First-principles data

- amorphous gallium-zinc oxide (5:1 Ga:Zn), O atom (bonded to 2 Ga and 1 Zn at 1.85 to 2.02 Å), defect-free, melt-quenched sample 8: r2SCAN (remark: such values missed their lab check; a learned potential made the glass) ¹⁷O C_Q 5.55 MHz, η (EFG) 0.34
- amorphous Ga-Zn oxide (Ga:Zn = 2:1), O atom (bonded to 2 Ga and 1 Zn at 1.84 to 2.04 Å), defect-free, quenched sample 7: r2SCAN (remark: such values missed their lab check; a learned potential made the glass) ¹⁷O C_Q 5.29 MHz, η (EFG) 0.49
- amorphous indium-gallium oxide (1:5 In:Ga), O atom (bonded to 2 In and 2 Ga; 3.89 Å from the defect) at interstitial H (charge +1; as a hydroxyl; nearest metals Ga at 2.3 Å, Ga at 2.5 Å, In at 2.8 Å, Ga at 2.8 Å and In at 3.3 Å): LAK on r²SCAN geometries (remark: such values missed their lab check; a learned potential made the glass; includes a lasting rearrangement of the glass; the sign means little, as η is near 1) ¹⁷O C_Q 2.62 MHz
- amorphous multicomponent oxide with In, Ga and Zn cations in a mole ratio of 2:3:1, O atom (bonded to 1 In, 1 Ga and 1 Zn; 3.43 Å from the defect) at an O vacancy (charge +2; the missing O was bonded to 1 In and 2 Ga; nearest metals Ga at 2.4 Å, In at 2.5 Å, Ga at 3.4 Å, In at 3.4 Å and Ga at 3.4 Å): HSE06 on r²SCAN geometries (remark: such values missed their lab check; a learned potential made the glass; includes a lasting rearrangement of the glass) ¹⁷O C_Q 4.99 MHz
- low-density a-InGaZnO4 model with ρ = 5.24 g·cm⁻³, O atom (bonded to 2 Ga and 1 Zn; 2.77 Å from the defect) at an O vacancy (charge +2; the missing O was bonded to 1 In, 1 Ga and 1 Zn; nearest metals Zn at 1.8 Å, In at 2.3 Å, Ga at 2.5 Å, Ga at 3.5 Å and In at 4.0 Å): r2SCAN (remark: such values missed their lab check; a learned potential made the glass; includes a lasting rearrangement of the glass) ¹⁷O C_Q 4.95 MHz, η (EFG) 0.32
- amorphous indium-gallium oxide (1:2 In:Ga), O atom (bonded to 1 In and 2 Ga; 3.68 Å from the defect) at interstitial H (charge -1; as a hydroxyl; nearest metals Ga at 2.3 Å, Ga at 2.5 Å, In at 2.5 Å, Ga at 2.9 Å and In at 3.0 Å): r2SCAN (remark: such values missed their lab check; a learned potential made the glass; metals trap two of the electrons, and in HSE06 such forms are almost never as stable as charge +1; includes a lasting rearrangement of the glass) ¹⁷O C_Q 4.56 MHz, η (EFG) 0.61
- amorphous indium-gallium oxide (2:1 In:Ga), O atom (bonded to 3 In and 1 Ga at 1.85 to 2.40 Å), defect-free, melt-quenched sample 6: HSE06 on r²SCAN geometries (remark: such values missed their lab check; a learned potential made the glass) ¹⁷O C_Q 2.34 MHz